| formula | symmetry | functional | energy above the ground-state hull [meV atom⁻¹] | energy of cohesion [eV/atom] | ρ [g cm⁻³] | formation energy E_f calculated with spin–orbit coupling (SOC) [eV/atom] |
|---|---|---|---|---|---|---|
| Pt2CsSe3 | R-3m | r2SCAN+rVV10 | 0.0 | 4.28 | 7.55 | -0.733 |